formula  case  method  remark  result
single-layer SnS2/Mg (0001)  -  r2SCAN+rVV10  the sheet didn't stay whole  unrelaxed work of separation 9.090 J/m²; spacing 0.535 Å; work function of the contact 3.866 eV; change of vacuum level on adding the sheet 0.587 eV
Te_Si at the C49-TiSi2(010)/Si(001) interface  1.69×10¹⁴ cm⁻²  HSE06  the contact is strongly strained; a lone dopant may differ; an idealized interface; the same calculation in r2SCAN failed its lab check  energy relative to the main interface site (in place of Si, in the interior of Si) 2.67 eV; energy relative to the main interface site (in place of Si, in the third atomic layer of Si) 1.74 eV; energy relative to the main interface site (in place of Si, in the first atomic layer of C49-TiSi2) 0.00 eV; energy relative to the main interface site (in place of Si, in the interior of C49-TiSi2) 3.44 eV
AlAs (100)/ZnSe (100) heterojunction, coincidence cell 2  -  HSE06  this method missed its lab check  conduction offset (film less substrate) -0.19 eV
GaP (110)/ZnIn2Se4 (100) heterojunction  -  r2SCAN+rVV10 with HSE06 band edges  -  valence offset (film less substrate) 0.21 eV; conduction offset (film less substrate) 0.61 eV
SiGe (Ge fraction 0.8125)/Ge, strained to Si0.75Ge0.25 (110)  -  HSE06 + SOC  -  electron barrier from the first layer into the second 0.036 eV; hole barrier from the first layer into the second -0.205 eV; computed first layer's gap 0.601 eV; computed second layer's gap 0.432 eV
film of In4Se3 (010) on AlGaAs2 (001) [zincblende (100)]  -  r2SCAN+rVV10  -  work of separation 0.37 J/m²; shortest distance across 2.69 Å; interface dipole -0.37 eV
Cu2ZnGeSe4 (001)/c-BN (100) heterojunction  -  r2SCAN+rVV10 with HSE06 band edges  -  valence offset (film less substrate) 0.96 eV; conduction offset (film less substrate) -4.03 eV
film of ScPt (110) on ZnSnAs2 (110)  -  r2SCAN+rVV10  this method failed a lab check: work of separation  work of separation 1.92 J/m²
Mo3B2 (100)/BaZnO2 (01-12) stack  -  r2SCAN+rVV10 with HSE06 band edges  this method failed a lab check: a barrier's change between two metals on one substrate  electron barrier 0.85 eV; hole barrier 3.13 eV
substitutional Sn on the Si site at the WSi2(110)/Si(001) interface  1.12×10¹⁴ cm⁻²  r2SCAN  an idealized interface; this method failed its lab check  energy relative to the main interface site (in place of Si, in the interior of Si) 0.48 eV; energy relative to the main interface site (in place of Si, in the seventh atomic layer of Si) 0.44 eV; energy relative to the main interface site (in place of Si, in the third atomic layer of Si) 0.24 eV; energy relative to the main interface site (in place of Si, in the second atomic layer of Si) 0.14 eV; energy relative to the main interface site (in place of Si, in the first atomic layer of WSi2) 0.23 eV; energy relative to the main interface site (in place of Si, in the first atomic layer of Si) 0.00 eV
film of Pd2Si (10-10) on TiW (110) [bcc (110)]  -  r2SCAN+rVV10  -  work of separation 4.21 J/m²; shortest distance across 2.50 Å; contact potential 0.09 eV
film of CoGa (110) on WSi2 (110)  -  r2SCAN+rVV10  -  work of separation 3.64 J/m²; shortest distance across 2.26 Å; contact potential 0.70 eV
interface between crystalline Ti3WC4 and a-HfSiO4, interfacial oxygen 4.5 nm⁻²  -  r2SCAN  a learned potential made the glass; this method failed its lab check  effective work function 4.122 eV
Pm-3m Cu3Au(111) on Pbcm PbO(100)  -  r2SCAN+rVV10  -  shortest distance across 2.77 Å; interface dipole 1.31 eV
a-Sc0.9Ta0.1O1.6 in contact with GaN  -  dielectric-dependent PBE0  a learned potential made the glass  computed insulator gap 5.751 eV
Mo (110) on ScN (001) (rock salt type)  -  r2SCAN+rVV10 with HSE06 band edges  -  electron barrier -0.23 eV